compound	space group	case	method	remark	result
Sr$_2$In	Pnma	-	DFT (r2SCAN)	-	B$_0$ 22 GPa
CsGdZnTe$_3$	Cmcm	155Gd Mössbauer spectroscopy	r²SCAN+rVV10	-	isomer shift δ at the Gd site referred to a source embedded in SmPd$_3$ 0.54 mm/s; electric quadrupole interaction parameter eQV_zz for gadolinium 2.29 mm/s; EFG tensor eigenvalue V$_{zz}$ for Gd 5.21 ×10²¹ V/m²; asymmetry parameter η of the Gd EFG tensor 0.22
Zn$_4$TeSe$_2$S	I-42m	-	GW (G₀W₀@r²SCAN)	-	calculated E$_g$^dir 2.65 eV; Z factor at the valence band edge 0.79; Z(CBM) 0.81; calculated band-gap energy (incl. SOC) 2.52 eV; calculated E$_g$^dir (with SOC) 2.52 eV
Sc2TiRu2	Cmmm	-	DFT (r2SCAN)	-	d$_{NN}$(Ti–Ru) 2.67 Å; d$_{NN}$(Sc–Ru) 2.73 Å
HfZr	Pmma	-	DFT (r2SCAN)	-	ħω_p 4.04 eV; Fermi-surface rms average of v$_F$ 4.72 ×10⁵ m/s; resistivity–mean free path product (ρλ) 14.9 ×10⁻¹⁶ Ω m²; ω$_p$,min 3.87 eV; maximum plasma energy ħω_p 4.26 eV; product of resistivity and electron mean free path along the most favourable axis 12.4 ×10⁻¹⁶ Ω m²
Y$_2$Pt$_2$Al$_3$	C2/m	-	DFT (r2SCAN)	-	formation energy per atom -1.08 eV/atom
Mn$_3$CoSi$_4$	R3	-	DFT (r2SCAN)	metallic, and in good metals electrons carry most of the heat	B/G ratio 1.76; longitudinal acoustic velocity 7.36 km s⁻¹; transverse elastic wave velocity v$_t$ 4.18 km s⁻¹; average sound speed v$_{avg}$ 4.65 km s⁻¹; Debye temperature θ$_D$ 613 K; amorphous limit of the lattice thermal conductivity 1.7 W m⁻¹ K⁻¹
NaCdInF6	P42nm	-	DFT (r2SCAN)	-	ab-plane effective electron mass 0.54 mₑ; effective mass of electrons along the crystallographic c axis 0.51 mₑ